HSE06 on r2SCAN geometries predicts that an In atom (neighbours O at 2.03, 2.06, 2.07 and 2.08 Å; nearest metal In at 3.36 Å; 5.95 Å from the defect) at an O vacancy holding one H (charge 0; as H on metal; the missing O was bonded to 2 Ga and 1 Zn; nearest metals Ga at 1.8 Å, Ga at 1.8 Å, In at 3.0 Å, Zn at 3.1 Å and Zn at 4.0 Å) in a-InGaZnO4 at a low density of 5.24 g/cm³ (remark: not checked against measurements; a learned potential made the glass; this method's Ga and In couplings were 30 to 70% too small in two measured radicals; the isotropic part lacks core polarization; this form is never the stable one in HSE06) has an isotropic ¹¹⁵In HFCC of 40.7 MHz, a weakest principal hyperfine coupling to the indium-115 nucleus of 39.9 MHz, an A_mid(¹¹⁵In) (hyperfine principal value of intermediate magnitude) of 40.0 MHz and a ¹¹⁵In hyperfine interaction along the principal axis of strongest coupling of 42.1 MHz.